tetragonal ZrHfSi2O8 (space group I-4), (001) in-plane biaxial strain of +1.2% by PBEsol -> lowest q = 0 optical phonon frequency ν_opt (minus sign if imaginary) 168.0 cm⁻¹, orientation-averaged phonon thermal conductivity at room temperature 11.84 W/(m K), κph(300 K) perpendicular to the c axis 12.80 W/(m K), c-axis lattice thermal conductivity at room temperature 9.924 W/(m K), directionally averaged lattice thermal conductivity at room temperature without isotope scattering 11.94 W/(m K)
tetragonal Al6IrNiRh4 (space group I4/mmm) by PBEsol -> bulk modulus B 210 GPa
cubic Zn4MoZr (space group F-43m) by AM05 -> DOS within ~0.2 eV of EF 0.453 states/eV per atom
trigonal VSn3S7Te (space group P3m1) by rVV10 -> heat of formation -0.5 eV atom⁻¹